Calculated properties

## SiO2(101) (α-cristobalite, 4.9 single silanols/nm²), loss peak (mostly the O-H stretch of hydrogen-bonded OH bonded to Si) in the infrared difference spectrum (after less before, reacting groups only, field normal to the surface, 20 cm-1 line width) of the step Hf-O-H* + Hf(NMe2)4 → Hf-O-Hf(NMe2)3* + HNMe2 (earlier: HfCl4 binds at O-H and loses Cl as HCl, then H2O replaces the grafted group's Cl with OH, releasing HCl (three times)), cell area 1.6 nm²
r²SCAN+rVV10 results
remark: such values missed their lab check in r2SCAN+rVV10; the product may have lower forms
harmonic wavenumber: 3357 cm-1

## otherwise H-covered Si(110), band of the Ge-Si stretch of SiH2 bonded to Cl and Ge (one mode per cell) at the reacting site after the step SiH2Cl2(g) → SiH2Cl* + Cl* (at two bonded surface atoms (bare Si and bare Ge)), 1.3 nm² cell
r²SCAN+rVV10 results
remark: the product may have lower forms; less sure, as it couples to atoms that were held
harmonic wavenumber: 328 cm-1
harmonic wavenumber with D in place of H: 316 cm-1

## amorphous HfO2 slab bearing 6.7 OH per square nanometer of surface, band of the bend of OH bonded to two Hf (mixed with the rock of CH3 bonded to Si; the lower in wavenumber of 2 such; 2 modes per cell) at the reacting site after the step O-H* + SiMe3(NMe2) → O-SiMe3* + HNMe2, cell area 1.2 nm²
PBEsol results
remark: such values missed their lab check in r2SCAN+rVV10; one small patch, and a learned potential made the glass; the product may have lower forms
harmonic wavenumber (intensity-weighted mean): 771 cm-1